Computed values

compound, case, functional, remark, result
α-quartz SiO2(10-10) with 7.6 vicinal silanols per nm², "etch step (*O)3SiF + HF(g) + HF(g) → (*O)2SiF2 + *OH + HF(g) (HF breaking the Si-O back bond, with a second HF as the proton's relay), 1.31 nm² cell", HSE06-D3(BJ)//r²SCAN+rVV10 with a CCSD(T) cluster correction, r2SCAN+rVV10 missed its lab check on barriers; a lower path may exist; the reference surface relaxed to a lower form, activation barrier (from the adsorbed state) 2.59 eV; transition-state energy (relative to the separated reactants) 1.39 eV; reverse barrier (from the adsorbed products) 1.40 eV
"(2×1) Ge(100) with F on every dimer atom, one each", "etch step (*Ge)GeF3 + Br(g) → *Ge• + GeBrF3(g) (Br• breaking the last Ge-Ge back bond; once the site has reacted with 2 F2), 1.28 nm^2 surface supercell", r²SCAN+rVV10, this method missed its lab check on barriers; a barrierless path may exist; any barrier to the etchant's arrival is left out; its electronic state is in doubt; semilocal DFT tends to lower or remove radicals' barriers; the saddle covers only a later part of the step, activation barrier (from the start of the path) 0.01 eV